HSE06 predicts that a (010)-oriented InRh2Y2 surface [Immm] (11.6 Å film) (remark: doubtful: it includes the strain energy of another functional's geometry) has a surface energy σ of 1.45 J/m^2.
r²SCAN predicts that a neutral Se-on-Pb antisite (site 5 of 7) in Pb7SnSe3Te5 [P1] (32-atom cell, from the pure elements) has an E_form of 2.07 eV.